Crystal; System; Theory; Remark; Result
α-cristobalite SiO2(101) with 4.9 single silanols per nm²; band of the bend of OH bonded to Hf and Si (one mode per cell) at the reacting site before the step O-HfCl3* + H2Se → O-HfCl2(SeH)* + HCl (earlier: HfCl4 binds at O-H and loses Cl as HCl), 1.6 nm² cell; HSE06-D3(BJ); such values missed their lab check in r2SCAN+rVV10; wave number (harmonic) 1125 cm^-1
gaseous Si(SiH3)3; name: tris(silyl)silicon; binary-encounter-Bethe (BEB) theory on G0W0 levels//ωB97X-D3(BJ); not checked against measurements; "electron-impact total ionization cross section (TICS) at 10 eV 0.350 Å²; electron-impact total ionization cross section (TICS) at 12 eV 1.34 Å²; electron-impact total ionization cross section (TICS) at 15 eV 4.25 Å²; electron-impact total ionization cross section (TICS) at 20 eV 9.21 Å²; electron-impact total ionization cross section (TICS) at 30 eV 15.2 Å²; electron-impact total ionization cross section (TICS) at 50 eV 18.4 Å²"